Compound & Case & Functional & Remark & net Pt deposition per ALD cycle at 100 °C [atoms/nm²] & net Pt deposition per ALD cycle at 200 °C [atoms/nm²] & net Pt deposition per ALD cycle at 300 °C [atoms/nm²] & net Pt deposition per ALD cycle at 400 °C [atoms/nm²] \\
\hline
thermal Pt ALD on Pt(111) with [Pt(CH3)2(cod)] as precursor and HCOOH as co-reactant & doses: 10 Pa for 2 s then 100 Pa for 10 s, with 5 s purges, cod: 1,5-cyclooctadiene & a mean-field microkinetic model on rev-vdW-DF2 (worse than guessing on published processes) & this model missed its lab check; the precursor already loosens a ligand as it lands; the model has no sink for the precursor's carbon, so any that stays limits growth; no growth of Pt, with solid C favoured; that may be false, as this functional puts deposition too far uphill & 0.00 & 0.00 & 0.00 & 0.00 \\